decomposition of adsorbed CH2CCH to adsorbed CH2 and adsorbed CHC on Hf/N-terminated HfN(100) by rev-vdW-DF2 => breaking C–C bond length in the transition state 2.18 Å, magnitude of the TS imaginary frequency with the slab atoms held fixed 259 cm^-1, net charge on the adsorbate at the saddle point (Bader partitioning) -1.67 e, ZPE correction to the forward barrier -0.09 eV
dissociation of adsorbed C2H6 into 2 adsorbed CH3 on Pt(111) by rev-vdW-DF2 => breaking C–C bond length in the transition state 1.92 Å, magnitude of the TS imaginary frequency with the slab atoms held fixed 536 cm^-1, net charge on the adsorbate at the saddle point (Bader partitioning) 0.14 e, ZPE correction to the forward barrier -0.13 eV
the reaction CHCCHCO* → CHCCH* + CO* on Rh(100) by rev-vdW-DF2 => breaking C–C bond length in the transition state 1.88 Å, magnitude of the TS imaginary frequency with the slab atoms held fixed 421 cm^-1, net charge on the adsorbate at the saddle point (Bader partitioning) -0.68 e, ZPE correction to the forward barrier -0.07 eV
ring-opening step cyclo[CCCHCH(O)CH]* -> CHCCCHCHO* on the Ir(100) surface by rev-vdW-DF2 => breaking C–C bond length in the transition state 2.31 Å, magnitude of the TS imaginary frequency with the slab atoms held fixed 357 cm^-1, net charge on the adsorbate at the saddle point (Bader partitioning) -0.74 e, ZPE correction to the forward barrier -0.10 eV